Computed values

| formula | case | method | remark | log10 of the site-normalized net reaction rate in s⁻¹ at 150 °C, with competing channels neglected | log10 of the site-normalized net reaction rate in s⁻¹ at 250 °C, with competing channels neglected | log10 of the site-normalized net reaction rate in s⁻¹ at 350 °C, with competing channels neglected |
|---|---|---|---|---|---|---|
| OH-terminated amorphous SiO2 (4.1 OH nm⁻²) | reaction O-H* + Ru(tmm)(CO)3 → O-Ru(CO)3(tmm·H)* (Ru(tmm)(CO)3 = tricarbonyl(trimethylenemethane)ruthenium) at a full inhibitor layer of HCOOH (bound by HCOOH + OH* → CHO2* + H2O; 4.1 per nm²), less one molecule per cell,, 1.45 nm² surface unit cell, gas-phase pressure of 10 Pa | transition-state theory on rev-vdW-DF2//r2SCAN+rVV10 | not checked against measurements; one patch of a glass that a learned potential made; the product can fall back, so it assumes a further step that takes 1 s; the slab has a lower form; with estimated vibrations | -16.2 | -15.9 | -15.6 |
| bare Ru(0001) | reaction Ru(EtCp)2 → C14H17Ru* + H* (by C-H scission; Ru(EtCp)2 = bis(ethylcyclopentadienyl)ruthenium) at a full inhibitor layer of butylamine (bound by BuNH2 → C4H10N* + ½ H2; 2.5 per nm²), 1.57 nm² cell, gas at 10 Pa | transition-state theory on rev-vdW-DF2//r2SCAN+rVV10 | not checked against measurements; an unconfirmed saddle; assumes that the H is carried off; with estimated vibrations | -3.2 | -2.9 | -2.6 |